gas-phase reaction Co(tfac)3 → Co(tfac)2 + tfac, tfac: trifluoroacetylacetonato
functional: PBE0-D3(BJ)
Co-O distance to the leaving ligand in the reactant: 1.873 Å
total Wiberg-Mayer bond order to the leaving ligand: 0.80
Bader charge on the leaving ligand in the reactant: -0.53 e
electronic dissociation energy to unrelaxed fragments: 326 kJ/mol

reaction SiN* → N* + Si* on Ru/Si-terminated CsCl-type RuSi(110)
functional: rev-vdW-DF2
remark: the saddle has no imaginary mode on a rigid slab
N-Si distance in the transition state (breaking bond): 2.80 Å
net Bader charge on the adsorbate in the transition state: -1.31 e
zero-point correction to the forward barrier: -0.04 eV

anatase titanium dioxide (I41/amd, No. 141), point defect Al(Ti), charge 0, spin 1/2, about Cs symmetry, nucleus: O with 2 Ti at 1.88 to 2.00 Å and 1 Al at 1.89 Å, 2.65 Å from the atom with the most spin, mean of 2 alike
functional: DD-PBE0 on HSE06 geometries
remark: a lower, rearranged state exists
isotropic ¹⁷O hyperfine coupling a: -8.26 MHz
axial ¹⁷O hyperfine coupling b (A∥ = a + 2b): -7.24 MHz
quadrupole coupling eQVzz/h of ¹⁷O: -1.16 MHz
net spin on the atom (in its Voronoi cell): 0.042 electrons

the gas-phase reaction Cu(nacnac)(NCMe) → Cu(nacnac) + MeCN, NCMe: acetonitrile, nacnac: N,N'-dimethyl-2,4-pentanediiminato
functional: a collision-limit estimate on PBE0-D3(BJ)
remark: not checked against measurements
log10 of an upper bound on the high-pressure rate constant in s⁻¹ (200 °C): 7.3
log10 of an upper bound on the high-pressure rate constant in s⁻¹ (300 °C): 8.9
log10 of an upper bound on the high-pressure rate constant in s⁻¹ (400 °C): 10.1